reaction of the SiO$_{2}$ model cluster Si(OSiH$_{3}$)(OH)F-OSiH$_{3}$ with HF$_{2}$⁻ and NH$_{4}$⁺ in water that breaks the Si–O bond, 3 further explicit waters, etchant at 1 mol/L, its parts already together, associative path by PBE0-D3(BJ)/SMD//B3LYP-D4 (remark: this method missed its lab check) → Gibbs energy barrier at 25 °C (largest rise from the reactants or any minimum reached first) 44.8 kJ/mol, log10 of the Eyring rate per bond in s⁻¹ (25 °C, 1 mol/L of preassociated etchant) 4.9
cassiterite (tin dioxide), C$_{O}$, net spin 1 μB at charge +3 and 0 μB at charge +2 by HISS (remark: it has rearranged away from the named sites; the same atoms are lower as another defect; a lower electronic state was found; such values missed their lab check) → vertical photoionization energy (electron release from charge +2) 3.89 eV, vertical emission energy if radiative (hole capture at charge +2) 0.16 eV
Ca-substituted ZnO in the layered hexagonal phase, kept flat, with Ca at 25% cation-site occupancy, clamped to the wurtzite phase's (0001) plane at -3% biaxial strain, one quasi-random Zn36Ca12O48 cell by PBEsol (remark: not checked against measurements) → energy relative to the wurtzite film 259.5 meV per formula unit
thermally activated ALD of Rh on rhodium (211) with a Rh(hexafluoroacetylacetonato)(CO)$_{2}$ half-cycle followed by the N$_{2}$H$_{4}$ half-cycle, doses: 10 Pa for 2 s then 100 Pa for 10 s, with 5 s purges, hfac: hexafluoroacetylacetonate by a mean-field microkinetic model on RPBE//rev-vdW-DF2 (worse than guessing on published processes) (remark: this model missed its lab check; every site acts as a step edge in the model; the precursor already loosens a ligand as it lands; the model has no sink for the precursor's carbon, so any that stays limits growth; no sign that the precursor is stable) → highest temperature of the ALD window (scanned from 50 to 400 °C) 400 °C
clean RuO$_{2}$(110), etch step *OH + *OH → *O + H2O(g) (H2O forming from OH and a neighbouring OH; once the site has reacted with 2 HCl), 1.18 nm² cell by transition-state theory on r²SCAN+rVV10 (remark: not checked against measurements; r2SCAN+rVV10's magnetism here may be an artefact; the initial surface may have a lower form; the products lie above the transition state) → log10 of the rate constant of crossing the barrier in s⁻¹ (25 °C) -22.9, log10 of the rate constant of crossing the barrier in s⁻¹ (250 °C) -7.1, log10 of the rate constant of crossing the barrier in s⁻¹ (600 °C) 1.3
initially bare 4H-SiC(11-20) after adsorption of 3.7 S per nm², removal of one surface atom as SiS(g), 1.07 nm² cell by rev-vdW-DF2//r²SCAN+rVV10 (remark: not checked against measurements; an upper bound) → removal energy (at the easiest site found, with any ligands taken from the surface) 5.47 eV
SiH4 adsorbed on Si-terminated Mo3Si(110) precovered with 17.7 Si per nm², 1.35 nm² cell by rev-vdW-DF2 (remark: this method missed its lab check on clean surfaces; the search may have missed a lower arrangement of the layer; it binds differently on the clean surface) → change in adsorption energy from the clean surface (positive if weaker) 1.05 eV
(111) face of bare aluminum, ordered monolayer of the carboxylic acid C12H22O2 (R-COOH → RCOO* + ½ H2, R = undec-10-enyl), 4.84 molecules per nm², 1 per cell by rev-vdW-DF2 → number of gauche bonds in the tails 0 per cell, mean number of bonds to the surface 2 per molecule, mean bond length from the molecule's O to the surface's Al 1.93 Å
a-In–Ga–Zn–O with cation ratio In:Ga:Zn = 2:3:1, O atom (bonded to 2 In and 1 Ga; 3.72 Å from the defect) at an O vacancy (charge +2; the missing O was bonded to 2 Ga and 1 Zn; nearest metals Ga at 1.7 Å, Ga at 2.3 Å, Zn at 2.5 Å, Ga at 3.4 Å and Zn at 3.7 Å) by LAK on r²SCAN geometries (remark: such values missed their lab check; a learned potential made the glass; includes a lasting rearrangement of the glass) → quadrupole coupling C_Q of ¹⁷O 4.45 MHz
amorphous GeSe, reaction Ge-Se + H2 → Ge-H + H-Se of one molecule with one Ge-Se bond, at one 2.53 Å bond picked for a low transition state, with the attacked Ge bonded to 2 Se and 1 Ge, and the leaving Se to 2 Ge at an angle of 99° to the bond by rev-vdW-DF2 on r²SCAN+rVV10 geometries (remark: not checked against measurements; a learned potential made the glass) → energy of the molecule beside the bond before it reacts (relative to the free gas and the empty glass) 0.04 eV
CoSi2 [Fm-3m], randomly placed Cu atoms on Co sites, 12.1 per 100 lattice sites, or 36% of the Co sites, atoms at rest, averaged over directions by PBEsol + Kubo-Greenwood (remark: the extrapolation to zero broadening is over 20% unsure) → residual resistivity 23.8 μΩ cm, residual resistivity per defect concentration 2.0 μΩ cm per % of sites
a perfect crystal of fcc Cu, pulled normal to (11-1) at 0 K with the lateral lattice held and no shear, in its smallest cell, which allows no slip by RPBE (remark: not checked against measurements) → ideal tensile strength (the highest normal stress) 18.8 GPa
Re at the (11-21)[1-100] symmetric tilt grain boundary in hcp Ru, one solute atom per 0.84 nm² by RPBE (remark: the same calculation in r2SCAN missed its lab check) → segregation energy from a substitutional site in bulk Ru (negative if bound) (most stable site) -0.03 eV
amorphous In-Ga-Zn oxide (In:Ga:Zn = 5:1:6), O atom (bonded to 1 In, 1 Ga and 2 Zn; 3.97 Å from the defect) at interstitial H (charge -1; as a hydroxyl; nearest metals Zn at 2.4 Å, Zn at 2.4 Å, Zn at 2.4 Å, Ga at 2.6 Å and In at 2.7 Å) by LAK on r²SCAN geometries (remark: such values missed their lab check; a learned potential made the glass; it may ionize in a larger cell; metals trap two of the electrons, and in HSE06 such forms are almost never as stable as charge +1; includes a lasting rearrangement of the glass) → quadrupole coupling C_Q of ¹⁷O -2.58 MHz
amorphous SiO2 between TaN(001) electrodes with 4.0 more O per nm², Ta atom (bonded to 1 O at 2.04 Å and 5 N at 2.07 to 2.31 Å; bonded to the added O; 2.1 Å into the electrode from the electrode's outer plane) at interstitial O (3.3 Å into the electrode from the electrode's outer plane) in a stack by r²SCAN ΔSCF (remark: atoms' shifts narrowly missed their lab check; one small model of the interface; includes a wider rearrangement of the stack) → difference of the Ta 4f binding energy from that of gaseous TaF5 (the solid's counted from the Fermi level, and the gas's from the vacuum level) -11.75 eV, core-level Ta 4f binding-energy shift (relative to the mean line inside the electrode without the defect) 0.06 eV
fivefold-coordinated site on GaF$_{3}$(01-12), ligand transfer F* + NbCl5 → Cl* + NbFCl4, which hands Cl to a top Ga atom (originally bonded to 5 F), 2.01 nm² cell by r²SCAN+rVV10 → zero-point correction to the adsorption energy before reaction 0.03 eV
AlSb (space group F-43m) doped with Si to 1.1×10²¹ cm⁻³ (6.25% substitution of Sb), periodic array of neutral dopants, at the undoped r2SCAN+rVV10 lattice, no spin-orbit coupling by HSE06 on r²SCAN geometries (remark: not checked against measurements) → band velocity relative to the undoped band's (corrected for the array's band folding, at the Fermi surface) 1, spectral weight kept by the unfolded band (at the Fermi surface) 97 %, share of the band on Si (at the Fermi surface) 4.2 %, share of the band on the replaced atom before doping (at the Fermi surface) 5.4 %
amorphous In-Zn oxide (In:Zn = 5:1), O atom (bonded to 4 In; 3.03 Å from the defect) at interstitial H (charge +1; as a hydroxyl; nearest metals In at 2.6 Å, In at 2.6 Å, In at 2.6 Å, In at 2.8 Å and In at 3.4 Å) by HSE06 on r²SCAN geometries (remark: such values missed their lab check; a learned potential made the glass; the sign means little, as η is near 1) → quadrupole coupling C_Q of ¹⁷O -1.23 MHz
HfF4(100), ligand transfer F* + Ti(NMe2)4 → NMe2* + TiF(NMe2)3, which hands NMe2 to a top Hf atom (originally bonded to 6 F), 1.52 nm² cell by HSE06-D3(BJ)//r²SCAN+rVV10 (remark: r2SCAN+rVV10 missed its lab check on barriers; a higher saddle may lie on the way; a lower path may exist) → activation barrier (from the adsorbed state) 0.16 eV, transition-state energy (relative to the separated reactants) -1.66 eV, reverse barrier (from the adsorbed products) 0.20 eV
ordered Hf$_{0.5}$Zr$_{0.5}$O$_{2}$ [Pc, No. 7], Sc$_{Hf}$-Al$_{Zr}$ complex, polar orthorhombic phase, Hf and Zr in alternate (001) planes, charge -1, spin 1/2, about C1 symmetry, nucleus: O with 1 Al at 1.98 Å, 1 Zr at 2.04 Å and 1 Hf at 2.13 Å, 2.5 Å from the atom with the most spin by HSE06 (remark: this charge is never the stable one) → net p spin on the atom (in its PAW sphere) 0.061 electrons
bulk diffusion of Y in fcc Ir by RPBE (remark: the same calculation in r2SCAN missed its lab check) → energy of the substitutional Y above the most stable state of Y there 0.00 eV, energy of the pair of substitutional Y and a vacancy on Ir sites above the most stable state of Y there 1.13 eV
rutile (titanium dioxide), Pd$_{Ti}$, charge +1, spin 1/2, about C1 symmetry, nucleus: Ti with 6 O at 1.89 to 2.04 Å, 4.57 Å from the atom with the most spin by HSE06 (remark: not checked against measurements; a lower, rearranged state exists) → quadrupole coupling eQVzz/h of ⁴⁷Ti -16.6 MHz, field-gradient asymmetry η 0.13
silicon, N$_{i}$-Sn$_{Si}$ complex, net spin 0 μB at charge +1 and 1 μB at charge 0 by HISS (remark: such values missed their lab check) → emission width at 0 K (electron capture at charge +1) 0.12 eV, emission width at 0 K (hole capture at charge 0) 0.12 eV
hexagonal niobium disilicide [P6$_{2}$22, No. 180], Hf impurity, rich limits set by the pure elements or spontaneous vacancies, ignoring other compounds by optB86b-vdW on r²SCAN geometries (remark: the same calculation in r2SCAN missed its lab check; this route is in doubt) → equilibrium activation energy of diffusion by Nb vacancies, from its most stable site (Nb-rich) 8.28 eV, equilibrium activation energy of diffusion by Nb vacancies, from its most stable site (Si-rich) 6.68 eV
Si–N bond cleavage by water, assisted by acetic acid, in the aqueous phase for the silicon nitride cluster SiF$_{3}$–N(SiH$_{3}$)$_{2}$, 3 further explicit waters, etchant at 1 mol/L, associative path by LC-ωPBE-D3(BJ)/SMD//B3LYP-D4 (remark: this method missed its lab check; in ωB97M-V/SMD it lies below a neighboring minimum, so is no barrier from that side) → Gibbs energy of the second transition state relative to the separated reactants (H transfer, 25 °C) 1.0 kJ/mol
clean (110) surface of tungsten, surface W atom (bonded to 10 W, and to Br of the adsorbate; level with the adsorbate-free surface's top heavy atom; one of 6 alike) beside reacted Br2 (split into 2 × Br (on W)), coverage 0.88 per nm² by PBEsol ΔSCF on r²SCAN+rVV10 geometries (remark: its lab check passed, but had no case like this; other products may be lower) → core-level W 4f7/2 binding energy (from the Fermi level, calibrated to one measured line) 31.26 eV, core-level W 4f7/2 binding-energy shift (relative to the substrate's own line) -0.14 eV
added Ir atom in a-GeS$_{2}$, charge 0, mean over cells' lowest sites by r²SCAN (remark: not checked against measurements; a learned potential made the glass; the guest binds to a flaw of the glass in some cells) → solution energy (against bulk Ir) -0.09 eV, solution energy (against a free Ir atom) -7.19 eV
indium phosphide, N$_{P}$-Be$_{In}$ complex, charge +2, Cs symmetry by HSE06 at r²SCAN's lattice → bond length Be-N (at the defect, 64-site cell, one k-point) 1.543 Å
diamond(111), with one H on each top C atom, ordered monolayer of the alkyne C12H5F17 (C-H* + R-C≡CH → C-CH=CHR*, R = 1H,1H,2H,2H-perfluorodecyl), 3.04 molecules per nm², 1 per cell by optB88-vdW on rev-vdW-DF2 geometries (remark: this kind of calculation missed its lab check; such changes were mostly too negative) → change in work function on coating (the step in the vacuum level, with no band bending) 0.54 eV
Si-alloyed polar Pca2₁ Hf$_{0.75}$Zr$_{0.25}$O$_{2}$ with Si on 3.12% of cation sites, stress-free, one quasi-random Hf23Zr8SiO64 cell, uniform polarization reversal with oxygen crossing the cation planes, through Pbcm by HSE06 on r²SCAN+rVV10 geometries → theoretical band gap (at the transition state) 5.6 eV
gas-phase silylation reaction Al(CH$_{3}$)$_{2}$Cl + Si$_{2}$Cl$_{6}$ → Al(SiCl$_{3}$)(CH$_{3}$)$_{2}$ + SiCl$_{4}$ by r²SCAN-D4//ωB97X-D3(BJ) (remark: not checked against measurements) → reaction enthalpy at 298 K 70.8 kJ/mol
aqueous-phase hydrolysis of the Si–C linkage in Si(OH)F$_{2}$-CH$_{3}$, a cluster mimicking a low-dielectric-constant organosilicate, with the assistance of NH$_{3}$, 3 further explicit waters, etchant at 1 mol/L, associative path by PBE0-D3(BJ)/SMD//B3LYP-D4 (remark: this method missed its lab check) → Gibbs energy barrier at 25 °C (largest rise from the reactants or any minimum reached first) 143.6 kJ/mol, log10 of the Eyring rate per bond in s⁻¹ (25 °C, 1 mol/L of etchant) -12.4